First-principles data

With r²SCAN, we obtain for Zn2SnO4 (P4122) with Ti on 12.5% of the Zn sites (3.1×10²¹ cm⁻³) (periodic array of neutral dopants, site beside 6 O, at the undoped r2SCAN lattice, no spin-orbit coupling) (remark: not checked against measurements) a spectral weight retained by the unfolded band at E_F of 79 %, a relative Ti weight in the band's Fermi-surface states of 12 % and a projected weight of the undoped band on the atom to be replaced, at the Fermi surface of 1.9 %.
Calculations on 1.56 at.% Cd-substituted Ge (Fd-3m, impurity density 6.8×10²⁰ cm⁻³) (periodic arrangement of neutral dopant atoms, undoped bulk r2SCAN cell dimensions, without spin-orbit coupling, E_CBM evaluated at L) with r²SCAN (remark: not checked against measurements; the band is ill-defined at some k-points) yield a spectral weight retained by the unfolded band at E_F of 59 %, a relative Cd weight in the band's Fermi-surface states of 9.0 % and a projected weight of the undoped band on the atom to be replaced, at the Fermi surface of 1.6 %.
Calculations on the F-43m InSb host with sulfur incorporated at 6.25% of the antimony lattice positions (9.0×10²⁰ cm⁻³) (neutral dopants in a periodic supercell, lattice constants fixed at the undoped r2SCAN+rVV10 values, without SOC) with TASK on r²SCAN geometries (remark: not checked against measurements) yield a spectral weight retained by the unfolded band at E_F of 68 %, a relative S weight in the band's Fermi-surface states of 5.7 % and a projected weight of the undoped band on the atom to be replaced, at the Fermi surface of 3.3 %.
With HSE06 on r²SCAN+rVV10 geometries, we obtain for γ-InSe (R3m) with 6.25 % of the Se atoms substituted by As, i.e. 1.1×10²¹ As per cm³ (layered bulk, q = 0 dopants in a periodic supercell, site adjacent to 3 In on the −z side of its layer, cell fixed at the host r2SCAN+rVV10 lattice, dopant site 3m, spin-orbit coupling not included) (remark: not checked against measurements; another form is close in energy, and other methods may prefer it) a spectral weight retained by the unfolded band at E_F of 58 %, a relative As weight in the band's Fermi-surface states of 21 % and a projected weight of the undoped band on the atom to be replaced, at the Fermi surface of 4.4 %.
With HSE06 on r²SCAN geometries, we obtain for the F-43m AlAs host with germanium incorporated at 3.12% of the arsenic lattice positions (6.8×10²⁰ cm⁻³) (non-SOC calculation, ordered array of neutral impurities, host at its undoped r2SCAN lattice constants) (remark: not checked against measurements) a spectral weight retained by the unfolded band at E_F of 68 %, a relative Ge weight in the band's Fermi-surface states of 16 % and a projected weight of the undoped band on the atom to be replaced, at the Fermi surface of 2.6 %.
With TASK on r²SCAN geometries, we obtain for MgZnO2 in space group Pmc2₁ doped to 1.3×10²¹ cm⁻³ with Ce on the Zn sublattice (6.25% of sites) (ordered alloy, neutral dopants in a periodic supercell, undoped r2SCAN lattice parameters, without SOC) (remark: not checked against measurements) a spectral weight retained by the unfolded band at E_F of 73 %, a relative Ce weight in the band's Fermi-surface states of 25 % and a projected weight of the undoped band on the atom to be replaced, at the Fermi surface of 2.1 %.